compound; space group; system; theory; remark; result
tetragonal NbO₄; No. 124; -; PBE; -; "near-Fermi-level density of states (DOS, window half-width ≈ 0.4 eV) 0.223 states/eV per atom; Γ-point frequency of the computational cell's topmost phonon branch 677.0 1/cm"
CoPt5GeSi5; Pm; -; PBE; -; near-Fermi-level density of states (DOS, window half-width ≈ 0.4 eV) 0.174 states/eV per atom
monoclinic TiRuPt₂Si₈; No. 10; at 4 gigapascals; PBEsol; -; near-Fermi-level density of states (DOS, window half-width ≈ 0.4 eV) 0.375 states/eV per atom
tetragonal Hf₃NbO₈; No. 115; -1% (001) biaxial strain; r2SCAN; doubtful: the average over energy may be far from the value at the Fermi level itself, and can even change the other way; near-Fermi-level density of states (DOS, window half-width ≈ 0.4 eV) 0.262 states/eV per atom
Pt10In2CTe; Pmmm; -; LDA (VWN); -; near-Fermi-level density of states (DOS, window half-width ≈ 0.4 eV) 0.365 states/eV per atom
HfNb2V3N6; P3m1; -; PBEsol; -; near-Fermi-level density of states (DOS, window half-width ≈ 0.4 eV) 0.393 states/eV per atom
trigonal SnMoS₂Se₂; No. 156; -; rVV10; -; near-Fermi-level density of states (DOS, window half-width ≈ 0.4 eV) 0.278 states/eV per atom
hexagonal B₃V₃N₈; No. 174; -; PBEsol; doubtful; near-Fermi-level density of states (DOS, window half-width ≈ 0.4 eV) 0.178 states/eV per atom
tetragonal CoNi₃Ge₈; No. 123; -; r2SCAN; -; near-Fermi-level density of states (DOS, window half-width ≈ 0.4 eV) 0.328 states/eV per atom
monoclinic Co₃NiSi₈; No. 12; -; RPBE; -; near-Fermi-level density of states (DOS, window half-width ≈ 0.4 eV) 0.264 states/eV per atom
rhombohedral CdMnSe₂; No. 166; -; RPBE; -; "near-Fermi-level density of states (DOS, window half-width ≈ 0.4 eV) 0.123 states/eV per atom; maximum local spin moment 4.296 Bohr magnetons"
orthorhombic WMoS₃O; No. 38; -; TPSS; -; near-Fermi-level density of states (DOS, window half-width ≈ 0.4 eV) 0.549 states/eV per atom
orthorhombic Ba₂LaCu₃O₇; No. 47; -; WC; doubtful; near-Fermi-level density of states (DOS, window half-width ≈ 0.4 eV) 0.363 states/eV per atom
orthorhombic HfWTi₂O₈; No. 21; +1% (001) biaxial strain; PBEsol; -; "near-Fermi-level density of states (DOS, window half-width ≈ 0.4 eV) 0.493 states/eV per atom; degree of spin polarisation around E_F 51.72 %; maximum local spin moment 0.536 Bohr magnetons; strain energy 1.106 meV/atom; average in-plane stress (σ_xx + σ_yy)/2 (tensile > 0) 1.563 GPa"
monoclinic WMo₅N₆; No. 12; ε_[010] = +1%, uniaxial; PBEsol; -; "near-Fermi-level density of states (DOS, window half-width ≈ 0.4 eV) 0.465 states/eV per atom; strain energy 1.531 meV/atom; uniaxial tensile stress (negative in compression) 4.865 GPa"
orthorhombic NbV₃O₈; No. 65; -; PBE; -; "near-Fermi-level density of states (DOS, window half-width ≈ 0.4 eV) 0.453 states/eV per atom; degree of spin polarisation around E_F 92.54 %; maximum local spin moment 1.351 Bohr magnetons"
monoclinic RuRhAl₂; No. 10; P2/m ordered phase; PBE; -; "near-Fermi-level density of states (DOS, window half-width ≈ 0.4 eV) 0.379 states/eV per atom; energy difference ΔE with respect to the Pm ordered configuration 2.768 meV/atom"
orthorhombic TaMo₃As₄; No. 36; +6.75% [001]/[010] shear strain; vdW-DF-cx; -; near-Fermi-level density of states (DOS, window half-width ≈ 0.4 eV) 0.598 states/eV per atom
VSn2; Fddd; -0.8% uniaxial strain along [010]; PBEsol; -; "near-Fermi-level density of states (DOS, window half-width ≈ 0.4 eV) 0.684 states/eV per atom; strain energy 0.591 meV/atom; uniaxial tensile stress (negative in compression) -1.263 GPa"
tetragonal Mn₂IrPd; No. 123; -; LDA (VWN); doubtful; near-Fermi-level density of states (DOS, window half-width ≈ 0.4 eV) 1.070 states/eV per atom
cubic Cd₂Os₂O₇; No. 227; ε_[111] = -1%, uniaxial; r2SCAN; -; "near-Fermi-level density of states (DOS, window half-width ≈ 0.4 eV) 0.544 states/eV per atom; strain energy 1.038 meV/atom; uniaxial tensile stress (negative in compression) -2.571 GPa"
Ta3Nb3C2As4; P-3m1; -; PBE; -; near-Fermi-level density of states (DOS, window half-width ≈ 0.4 eV) 0.701 states/eV per atom
spinel-type Fe₂AlO₄; -; -; PBE; -; "near-Fermi-level density of states (DOS, window half-width ≈ 0.4 eV) 0.427 states/eV per atom; degree of spin polarisation around E_F -80.28 %; maximum local spin moment 3.836 Bohr magnetons"
hexagonal Ti₅Si₃C; No. 193; -; PBEsol; -; near-Fermi-level density of states (DOS, window half-width ≈ 0.4 eV) 0.572 states/eV per atom